DFT results

1. Sn<sub>4</sub>S<sub>2</sub>TeSe (space group Pm, no. 6): DFT-LDA (remark: doubtful: it includes the strain energy of another functional's geometry) E<sub>mix</sub> (ref. Sn<sub>2</sub>STe and Sn<sub>2</sub>SSe, both Pmn21) 6.665 meV/atom